HSE06 ΔSCF on r²SCAN geometries run on rutile SnO2 (P42/mnm), Al on Sn's site next to Ta on Sn's site, charge 0, atom: Al with 6 O at 1.91 to 2.08 Å, part of the defect (remark: such values missed their lab check, which had only other elements) finished: Al 2p core-level binding energy shift relative to substitutional Al on the Sn site in charge state -1 = 0.74 eV
HSE06 ΔSCF run on Si3N4 on the polar faces of Al0.25Ga0.75N, N atom (bonded to 1 Al at 1.89 Å and 3 Ga at 1.95 Å; 1.4 Å into the Al0.25Ga0.75N from the interface at the metal face (0001) of Al0.25Ga0.75N) in a stack (remark: atoms' shifts narrowly missed their lab check; one small model of the interface) finished: ΔBE(N 1s) vs. the Al0.25Ga0.75N interior mean = -0.07 eV
r²SCAN + harmonic transition-state theory run on a Si dangling bond (backed by three Si) near the interface of Al2O3 on Si(001), 0.5 Å into the Si from interface 2, the lower (001) face of Si against Al2O3, total charge +1, reaction: Si-H + H in a bond of the channel → bare Si + H2 (remark: one path at one site in one model; only H's modes are counted; no tunnelling; the same calculation in HSE06 missed its lab check) finished: factor by which the forward reaction is faster with hydrogen than with deuterium at 125 °C = 2.1, factor by which the forward reaction is faster with hydrogen than with deuterium at 400 °C = 1.7, reverse-rate isotope ratio, H over D, at T = 125 °C = 2.4, reverse-rate isotope ratio, H over D, at T = 400 °C = 2.1
LAK on r²SCAN geometries run on low-density amorphous structure of InGaZnO4 at 5.24 grams per cubic centimetre, O atom (bonded to 2 In and 2 Zn; to 2 In and 1 Zn without the defect; 2.48 Å from the defect) at an O vacancy holding one H (charge -1; as H on metal; the missing O was bonded to 1 In, 1 Ga and 1 Zn; nearest metals In at 1.5 Å, Ga at 1.7 Å, Zn at 1.9 Å, Zn at 3.4 Å and Zn at 3.4 Å) (remark: such values missed their lab check; a learned potential made the glass; metals trap two of the electrons, and in HSE06 such forms are almost never as stable as charge +1) finished: ¹⁷O quadrupole coupling constant (C_Q) = 3.07 MHz
r²SCAN+rVV10//rev-vdW-DF2 run on Si-precovered Mo(321) (16.2 × 10¹⁴ Si cm⁻²): H2* → 2 H*, surface cell area 1.11 nm² (remark: not checked against measurements) finished: surface reaction energy ΔE, each adsorbate in its own cell = -0.53 eV
HSE06 ΔSCF on r²SCAN+rVV10 geometries run on clean α-Al2O3(0001), surface Al atom (bonded to 5 O; 1.6 Å below the adsorbate-free surface's top heavy atom) beside reacted MoF6 (split into F4Mo (on Al and O) and 2 × F (on Al)), adsorption density 0.73 nm⁻² (remark: its lab check passed, but had no case like this; its calibration, in a metal, may not carry over; other products may be lower) finished: Al 2p3/2 core-electron binding energy (CEBE) from the adsorbate-free substrate's vacuum level on a scale anchored to one measured line = 79.42 eV
rev-vdW-DF2 run on CH3CH2CH2* dissociation to CH3CH2CH* + H* at the (0001) surface of ruthenium (remark: this method missed its lab check) finished: Ea from the adsorbed reactant = 0.22 eV
ωB97M-V/SMD//B3LYP-D4 run on aqueous cleavage of the Si-Sb bond of SiH2(OH)-SbH2 (a cluster model of antimony-doped silicon) by F⁻, microsolvated by 3 extra waters, 1 mol/L etchant, associative route (remark: this method missed its lab check; the change with temperature is unreliable) finished: ΔG‡ at 80 °C (maximum rise in G from the reactants or any prior minimum) = 52.2 kJ/mol, log10 of the per-bond transition state theory rate in s⁻¹ at 80 °C in 1 M etchant = 5.1
r²SCAN+rVV10 run on low-cristobalite SiO2(101) carrying 4.9 single silanol (≡Si–OH) sites per nm², etch step (*O)SiF3 + CH3F(g) → *OCH3 + SiF4(g) (CH3F breaking the last Si-O back bond; once the site has reacted with 2 HF), 1.63 nm² surface cell (remark: not checked against measurements) finished: ΔE_ads prior to reaction (< 0 when bound) = -0.41 eV, ΔE (separated reactants → separated products) = -0.19 eV, energy change on forming the adsorbed products from the separated reactants = -0.30 eV, desorption energy of the gas-phase product = 0.11 eV
LDA run on (Y, Ta) co-doped anatase TiO2 (1 Y_Ti + 1 Ta_Ti in 8 f.u.), lowest-energy configuration found, relaxed to zero stress, space group P1, parent anatase axes with a ≤ b, single domain at 0 K and constant strain (remark: the same calculation in r2SCAN+rVV10 missed its lab check; the cell is polar, so this may be a frozen ferroelectric's response) finished: Tr(ε_static)/3 = 75.2, total (electronic + ionic) dielectric constant along a = 49.2, static permittivity in the b direction = 155, static k value in the c direction = 21.7
a collision-limit estimate on ωB97M(2)//PBE0-D3(BJ) run on gas-phase reaction InH2(SiH3) → InH2 + SiH3 (remark: not checked against measurements) finished: log10 of the upper-bound first-order rate constant (s⁻¹) in the high-pressure limit at 200 °C = -12.8, log10 of the upper-bound first-order rate constant (s⁻¹) in the high-pressure limit at 300 °C = -7.8, log10 of the upper-bound first-order rate constant (s⁻¹) in the high-pressure limit at 400 °C = -4.2
LAK + Boltzmann transport with a constant mean free path run on LiSnS2 (R-3m), r2SCAN structure (remark: not checked against measurements; the lattice has imaginary phonons at 295 K in one or more functionals) finished: orbital MR (B ⊥ I, Bλ = 100 T nm, three-axis average) = 0.25 %, orbital MR (B ⊥ I, Bλ = 1000 T nm, three-axis average) = 17 %, ordinary (orbital) longitudinal magnetoresistance averaged over three axes at a field–mean-free-path product of 100 T nm = 0.20 %, ordinary (orbital) longitudinal magnetoresistance averaged over three axes at a field–mean-free-path product of 1000 T nm = 13 %
r²SCAN ΔSCF on HSE06 geometries run on amorphous Al2O3 on amorphous In3GaZn2O8, O atom (bonded to 3 Al at 1.74 to 2.02 Å; 4.8 Å from the defect's centre; 0.2 Å into the amorphous Al2O3 from the interface) at an O vacancy with added NH (charge 0; 1.1 Å into the amorphous In3GaZn2O8 from the interface) in a stack (remark: atoms' shifts narrowly missed their lab check; one small model of the interface; includes this model's interface dipole) finished: core-level shift (CLS) of O 1s from its mean binding energy inside the pristine (defect-free) amorphous In3GaZn2O8 = 0.66 eV
r²SCAN+rVV10//rev-vdW-DF2 run on AlHCl2 on the Al-terminated (001) surface of θ-phase CuAl2 (remark: the same calculation in rev-vdW-DF2 missed its lab check) finished: energy of adsorption (negative = exothermic) = -1.91 eV, E_form (ref. Al(s), HCl(g), H2(g)) = -3.59 eV
scalar-relativistic LDA run on isolated system of one neutral rubidium atom and one neutral niobium atom, lowest electronic state found, relative to the separated-atom limit (remark: not checked against measurements) finished: interatomic potential energy U(r) at r = 0.7 Å = 741.8 eV, interatomic potential energy U(r) at r = 0.8 Å = 467.8 eV, interatomic potential energy U(r) at r = 0.9 Å = 302.1 eV, interatomic potential energy U(r) at r = 1 Å = 196.8 eV, interatomic potential energy U(r) at r = 1.1 Å = 129.6 eV, interatomic potential energy U(r) at r = 1.2 Å = 85.79 eV
HSE06 (relaxed in HSE06) run on interstitial F in amorphous In-Ga-Zn oxide (In:Ga:Zn = 3:2:1), at a site where it rests at charge -1 as a fluoride ion, with F bonded to In at 2.07 Å, Zn at 2.11 Å, Fermi level at the conduction band minimum, against ½F2 (remark: a learned potential made the glass; not checked against measurements; one site in one model) finished: formation energy in charge state -1 = -3.03 eV
optB88-vdW//rev-vdW-DF2 run on SiH3SiH2 on Cp-covered NiSi(111) (mixed Ni/Si termination, initially 1.9 Cp ligands per nm²), surface cell area 1.54 nm² (remark: the same calculation in rev-vdW-DF2 missed its lab check on clean surfaces; the clean surface's cell may differ in width) finished: ΔΔE_ads vs. clean surface (positive = weaker binding) = -0.15 eV
scalar-relativistic LDA run on isolated system of one neutral iodine atom and one neutral platinum atom, lowest-energy state found, zero impact parameter, as a function of c.m. collision energy (remark: not checked against measurements; lacks spin-orbit coupling, which matters here) finished: r_min at 1 eV = 1.877 Å, r_min at 3 eV = 1.821 Å, r_min at 10 eV = 1.691 Å, r_min at 30 eV = 1.508 Å, r_min at 100 eV = 1.262 Å
r2SCAN run on amorphous In-Ga-Zn-O (In:Ga:Zn = 1:3:2), O atom (bonded to 2 Ga and 1 Zn at 1.81 to 2.02 Å) (the lower in coupling of 2 such), non-defective cell, melt-quench realization 5 (remark: such values missed their lab check; a learned potential made the glass) finished: ¹⁷O quadrupole coupling constant (C_Q) = 4.83 MHz, asymmetry parameter η of the electric field gradient tensor = 0.75
r²SCAN+rVV10//rev-vdW-DF2 run on OH adsorbed on Co/Si-terminated CoSi(100) precovered with 15.4 Si per nm², 1.17 nm² cell (remark: the same calculation in rev-vdW-DF2 missed its lab check on clean surfaces; the surface itself rearranges; the slab's lower magnetic state isn't used) finished: ΔEf [H2O(g)/H2(g) reference] = -1.27 eV
PBE0-D3(BJ)//ωB97X-D3(BJ) run on dissociative electron ionisation of isolated IrCl(CO)2 (products: IrCl(CO), CO⁺, 2 e⁻) (remark: not checked against measurements; includes a large, rough spin-orbit shift) finished: thermochemical threshold at 0 K = 16.65 eV
r²SCAN with semicore states run on amorphous In-Ga-Zn-O (In:Ga:Zn = 2:2:1), O atom (bonded to 1 In, 1 Ga and 2 Zn at 1.91 to 2.15 Å), non-defective cell, melt-quench realization 8 (remark: such values missed their lab check; a learned potential made the glass) finished: ¹⁷O quadrupole coupling constant (C_Q) = -3.50 MHz
PBEsol on r²SCAN+rVV10 geometries run on unsupported 8-cation-layer ZrO2 (112) slab cleaved from the tetragonal P42/nmc phase, Miller indices refer to a 3.6 × 3.6 × 5.2 Å cell, 2×1 supercell, clean surfaces (remark: not checked against measurements; it may have no barrier to the lower form; only metastable) finished: surface energy σ (mean of both faces) = 1.56 J/m2, total energy relative to the bulk m-phase (P21/c) = 529.6 meV per cation, absolute difference in E_vac between the top and bottom surfaces = 0.00 eV
rev-vdW-DF2 with HSE06 band edges run on tetragonal PbTiO3, Cu atom occupying a Pb lattice site (CuPb), Δμi = 0 for all elements, relative to the elemental phases (remark: not checked against measurements) finished: formation energy (EF = Eg/2) = 2.07 eV, favoured charge state with the Fermi energy at the middle of the band gap = 0.00 e